First-principles data

With PBE0-D3(BJ), we obtain for gaseous Al(N(CH3)2)I2 an Al-N bond length (central atom to ligand) of 1.758 angstrom, an Al-I bond length (central atom to ligand) of 2.464 angstrom, a net atomic charge of the central Al (IAO analysis) of 0.72 e and a QTAIM charge on the central Al atom of 2.26 e.
With ωB97X-D3(BJ), we obtain for ligand exchange between Al(CH3)2Cl and SiH3N(CH3)2 to give Al(N(CH3)2)(CH3)Cl and SiH3CH3 in the gas phase a r(Al–N) for the bond formed in the first product of 1.76 angstrom, an Al–N Mayer bond order in the first product (new bond) of 1.19, a Hirshfeld atomic charge of aluminum in product 1 of 0.56 e, a d(Si–C) of the new bond in the second product of 1.87 angstrom, a Mayer bond order (MBO) of the newly formed Si–C bond in the second product of 1.10 and a Hirshfeld (stockholder) charge on the second product's Si atom of 0.31 e.
With B3LYP-D4/C-PCM, we obtain for the first transition state of Al-N bond breaking in the aqueous etching of AlN by NH3 (modeled with the Al(OH)2(H2O)-NHAl(OH)2(H2O) cluster) (3 further explicit waters, etchant at 1 mol/L, a path on which the metal first binds the new group; at this point: Al-N forms) a distance between the central Al and the leaving N of 1.908 angstrom, an absolute value of the imaginary frequency of 132 cm⁻¹, an incipient Al–N bond length of 3.146 angstrom and a bond angle between the attacking and departing groups of 78 deg.
Calculations on the first TS in the Al-N bond-breaking reaction of HF2⁻(aq) with the AlN model cluster Al(OH)2(H2O)-NHAl(OH)2(H2O) (3 further explicit waters, etchant at 1 mol/L, a path on which the metal first binds the new group; at this point: Al-F forms) with B3LYP-D4/C-PCM yield a distance between the central Al and the leaving N of 1.910 angstrom, an absolute value of the imaginary frequency of 115 cm⁻¹, an incipient Al–F bond length of 2.650 angstrom and a bond angle between the attacking and departing groups of 75 deg.
With ωB97X-D3(BJ), we obtain for the product complex of the gas-phase ligand exchange Ti(N(CH3)2)4 + AlH(CH3)2 → TiH(N(CH3)2)3 + Al(N(CH3)2)(CH3)2 (spin multiplicity 1) a separation of the aluminum and nitrogen atoms between which the reaction forms a bond of 1.92 angstrom and a Mayer bond order (MBO) of the Al–N bond created during the reaction of 0.63.
Calculations on the second activated complex formed as HCl splits the aluminum–nitrogen bond of Al(OH)2(H2O)-NHAl(OH)2(H2O) (a cluster mimicking AlN) in aqueous solution (3 further explicit waters, etchant at 1 mol/L, its parts already together, a path on which the metal first binds the new group; at this point: Al-N breaks) with B3LYP-D4/C-PCM yield a distance between the central Al and the leaving N of 2.893 angstrom and an absolute value of the imaginary frequency of 109 cm⁻¹.
Calculations on the product complex of the gas-phase ligand exchange Nb((CH3)3CN)(N(CH3)2)3 + Al(CH3)3 → Nb((CH3)3CN)(N(CH3)2)2(CH3) + Al(N(CH3)2)(CH3)2 (spin multiplicity 1) with ωB97X-D3(BJ) yield a separation of the aluminum and nitrogen atoms between which the reaction forms a bond of 1.92 angstrom and a Mayer bond order (MBO) of the Al–N bond created during the reaction of 0.60.
With ωB97X-D3(BJ), we obtain for the product complex of the gas-phase ligand exchange Sc(N(CH3)2)3 + AlH3 → ScH(N(CH3)2)2 + AlH2(N(CH3)2) (singlet) a separation of the aluminum and nitrogen atoms between which the reaction forms a bond of 1.94 angstrom and a Mayer bond order (MBO) of the Al–N bond created during the reaction of 0.64.
With ωB97X-D3(BJ), we obtain for gaseous Al(NMe2)3 (name: tris(dimethylamido)aluminium) a r(Al-N) (center to ligand) of 1.778 angstrom and a ∠N–Al–N of 120 deg.
With ωB97X-D3(BJ), we obtain for gaseous Al(Me-amd)⁻ (doublet, anion of: (N,N'-dimethylacetamidinato)aluminium) (remark: the ion is at best metastable) a r(Al-N) (center to ligand) of 1.918 angstrom and a ∠N–Al–N of 70 deg.
With B3LYP-D4/C-PCM, we obtain for INT2 for Al–N bond cleavage in Al(OH)2(H2O)-NHAl(OH)2(H2O) (AlN cluster model) by aqueous HF2⁻ (3 further explicit waters, etchant at 1 mol/L, a path on which the metal first binds the new group; at this point: with the bond whole and a new group other than water on the metal) a distance between the central Al and the leaving N of 1.941 angstrom.
Calculations on an intermediate of the gas-phase ligand exchange Ta((CH3)3CN)(N(CH3)2)3 + AlH3 → TaH((CH3)3CN)(N(CH3)2)2 + AlH2(N(CH3)2) (singlet, with both the reactant and the product bonds) with ωB97X-D3(BJ) yield a separation of the aluminum and nitrogen atoms between which the reaction forms a bond of 1.94 angstrom and a Mayer bond order (MBO) of the Al–N bond created during the reaction of 0.65.
Calculations on the first transition state in the aqueous cleavage of the Al-N bond of [Al(OH)3-NH2]⁻ (a cluster model of AlN in an alkali) by H3PO4 (3 further explicit waters, etchant at 1 mol/L, a path on which the metal first binds the new group; at this point: Al-O forms) with B3LYP-D4/C-PCM yield a distance between the central Al and the leaving N of 1.968 angstrom, an absolute value of the imaginary frequency of 87 cm⁻¹, an incipient Al–O bond length of 2.765 angstrom and a bond angle between the attacking and departing groups of 172 deg.
Calculations on the intermediate in the aqueous cleavage of the Al-N bond of Al(OH)2(H2O)-NHAl(OH)2(H2O) (a cluster model of AlN) by H2PO4⁻ (3 further explicit waters, etchant at 1 mol/L, a path on which the metal first binds the new group; at this point: with the bond whole and a new group other than water on the metal) with B3LYP-D4/C-PCM yield a distance between the central Al and the leaving N of 1.939 angstrom.
With B3LYP-D4/C-PCM, we obtain for the intermediate in the aqueous cleavage of the Al-N bond of [Al(OH)3-NH2]⁻ (a cluster model of AlN in an alkali) by HCl (3 further explicit waters, etchant at 1 mol/L, its parts already together, a path on which the metal first binds the new group; at this point: with the bond whole and a new group other than water on the metal) a distance between the central Al and the leaving N of 2.035 angstrom, a new Al–Cl bond length of 2.490 angstrom and an angle θ between the newly formed bond and the bond to the leaving group (LG) of 180 deg.
With B3LYP-D4/C-PCM, we obtain for the first transition state of Al-N bond breaking in the aqueous etching of AlN by HF (modeled with the Al(OH)2(H2O)-NHAl(OH)2(H2O) cluster) (3 further explicit waters, etchant at 1 mol/L, a path on which the metal first binds the new group; at this point: Al-F forms and H transfer) a distance between the central Al and the leaving N of 1.909 angstrom, an absolute value of the imaginary frequency of 81 cm⁻¹, an incipient Al–F bond length of 2.798 angstrom and a bond angle between the attacking and departing groups of 76 deg.
With B3LYP-D4/C-PCM, we obtain for the first transition state in the aqueous cleavage of the Al-N bond of Al(OH)2(H2O)-NHAl(OH)2(H2O) (a cluster model of AlN) by acetic acid (3 further explicit waters, etchant at 1 mol/L, a path on which the metal first binds the new group; at this point: Al-O forms) a distance between the central Al and the leaving N of 1.910 angstrom, an absolute value of the imaginary frequency of 77 cm⁻¹, an incipient Al–O bond length of 2.695 angstrom and a bond angle between the attacking and departing groups of 74 deg.
With ωB97X-D3(BJ), we obtain for the transition state of the gas-phase ligand exchange Cu(iPr-amd) + AlCl3 → CuCl + Al(iPr-amd)Cl2 (singlet path, step 2 of 2; iPr-amd: N,N'-diisopropylacetamidinate) a separation of the aluminum and nitrogen atoms between which the reaction forms a bond of 1.87 angstrom and a Mayer bond order (MBO) of the Al–N bond created during the reaction of 1.18.
With ωB97X-D3(BJ), we obtain for ligand exchange between AlF3 and SiH3N(CH3)2 to give Al(N(CH3)2)F2 and SiH3F in the gas phase a r(Al–N) for the bond formed in the first product of 1.75 angstrom, an Al–N Mayer bond order in the first product (new bond) of 1.23, a Hirshfeld atomic charge of aluminum in product 1 of 0.73 e, a d(Si–F) of the new bond in the second product of 1.61 angstrom, a Mayer bond order (MBO) of the newly formed Si–F bond in the second product of 1.06 and a Hirshfeld (stockholder) charge on the second product's Si atom of 0.43 e.
Calculations on the intermediate in the aqueous cleavage of the Al-N bond of Al(OH)2(H2O)-NHAl(OH)2(H2O) (a cluster model of AlN) by HF with H3O⁺ (3 further explicit waters, etchant at 1 mol/L, its parts already together, a path on which the metal first binds the new group; at this point: with the bond whole and a new group other than water on the metal) with B3LYP-D4/C-PCM yield a distance between the central Al and the leaving N of 1.972 angstrom, a new Al–F bond length of 1.755 angstrom and an angle θ between the newly formed bond and the bond to the leaving group (LG) of 175 deg.
Calculations on the transition state of the gas-phase ligand exchange Ru(Me-amd)2(CO)2 + Al(CH3)3 → Ru(Me-amd)(CH3)(CO)2 + Al(Me-amd)(CH3)2 (singlet path, step 1 of 2; Me-amd: N,N'-dimethylacetamidinate) with ωB97X-D3(BJ) yield a separation of the aluminum and nitrogen atoms between which the reaction forms a bond of 1.98 angstrom and a Mayer bond order (MBO) of the Al–N bond created during the reaction of 0.51.
Calculations on the gas-phase protolysis Al(CH3CH(CH3)O)(CH3)2 + N2H4 → Al(NH2NH)(CH3)2 + CH3CH(CH3)OH with ωB97X-D3(BJ) yield a r(Al–N) for the bond formed in the first product of 1.84 angstrom, an Al–N Mayer bond order in the first product (new bond) of 1.37, a Hirshfeld atomic charge of aluminum in product 1 of 0.52 e, a d(H–O) of the new bond in the second product of 0.96 angstrom and a Mayer bond order (MBO) of the newly formed H–O bond in the second product of 0.98.
Calculations on the intermediate (INT) along the aqueous-phase pathway for Al–N bond breaking by Cl⁻ in the Al(OH)2(H2O)-NHAl(OH)2(H2O) cluster model of AlN (3 further explicit waters, etchant at 1 mol/L, a path on which the metal first binds the new group; at this point: with the bond whole and a new group other than water on the metal) with B3LYP-D4/C-PCM yield a distance between the central Al and the leaving N of 1.907 angstrom, a new Al–Cl bond length of 2.195 angstrom and an angle θ between the newly formed bond and the bond to the leaving group (LG) of 107 deg.
Calculations on the reactant complex of the gas-phase ligand exchange Si(CH3)3(N(CH3)2) + Al(CH3)3 → Si(CH3)4 + Al(N(CH3)2)(CH3)2 (singlet) with ωB97X-D3(BJ) yield a separation of the aluminum and nitrogen atoms between which the reaction forms a bond of 2.08 angstrom and a Mayer bond order (MBO) of the Al–N bond created during the reaction of 0.42.
Calculations on the second intermediate in the aqueous cleavage of the Al-N bond of Al(OH)2(H2O)-NHAl(OH)2(H2O) (a cluster model of AlN) by H2O2 (keeping its O-O bond) (3 further explicit waters, etchant at 1 mol/L, a path on which the metal first binds the new group; at this point: with the bond whole and a new group other than water on the metal) with B3LYP-D4/C-PCM yield a distance between the central Al and the leaving N of 1.929 angstrom.
With ωB97X-D3(BJ), we obtain for the gas-phase ligand exchange Al(N(CH3)2)3 + BH3 → AlH(N(CH3)2)2 + BH2N(CH3)2 a d(Al-N) for the reacting bond of reactant 1 of 1.78 angstrom, an Al–N Mayer bond order in the first reactant (reacting bond) of 1.11, a Hirshfeld charge q_Al in reactant 1 of 0.58 e, a separation between the B and H atoms of the second reactant's reacting bond of 1.20 angstrom, a MBO of the reacting B–H bond in reactant 2 of 0.98 and a boron partial charge in reactant 2 (Hirshfeld scheme) of 0.18 e.
With ωB97X-D3(BJ), we obtain for an intermediate of the gas-phase ligand exchange Ti(N(CH3)2)4 + AlH3 → TiH(N(CH3)2)3 + AlH2(N(CH3)2) (singlet, with both the reactant and the product bonds) a separation of the aluminum and nitrogen atoms between which the reaction forms a bond of 1.92 angstrom and a Mayer bond order (MBO) of the Al–N bond created during the reaction of 0.64.
With ωB97X-D3(BJ), we obtain for an intermediate of the gas-phase ligand exchange Ru(Me-amd)2(CO)2 + Al(CH3)3 → Ru(Me-amd)(CH3)(CO)2 + Al(Me-amd)(CH3)2 (singlet, with both the old and the new bonds; Me-amd: N,N'-dimethylacetamidinate) a separation of the aluminum and nitrogen atoms between which the reaction forms a bond of 1.88 angstrom and a Mayer bond order (MBO) of the Al–N bond created during the reaction of 0.82.
With B3LYP-D4/C-PCM, we obtain for the second transition state in the aqueous cleavage of the Al-N bond of Al(OH)2(H2O)-NHAl(OH)2(H2O) (a cluster model of AlN) by H2SO4 (3 further explicit waters, etchant at 1 mol/L, its parts already together, a path on which the metal first binds the new group; at this point: Al-N breaks) a distance between the central Al and the leaving N of 3.234 angstrom and an absolute value of the imaginary frequency of 65 cm⁻¹.
With ωB97X-D3(BJ), we obtain for gaseous Al(NCO)2⁺ (singlet, cation of: bis(isocyanato)aluminium) a r(Al-N) (center to ligand) of 1.672 angstrom and a ∠N–Al–N of 180 deg.
With B3LYP-D4/C-PCM, we obtain for the second activated complex formed as HF splits the aluminum–nitrogen bond of Al(OH)2(H2O)-NHAl(OH)2(H2O) (a cluster mimicking AlN) in aqueous solution (3 further explicit waters, etchant at 1 mol/L, a path on which the metal first binds the new group; at this point: Al-N breaks) a distance between the central Al and the leaving N of 3.039 angstrom and an absolute value of the imaginary frequency of 109 cm⁻¹.
With B3LYP-D4/C-PCM, we obtain for aqueous [Al(OH)3-NH2]⁻ (before the bond indicated by the dash is attacked) (remark: continuum solvation is poor at so high a charge) a distance between the central Al and the leaving N of 1.832 angstrom.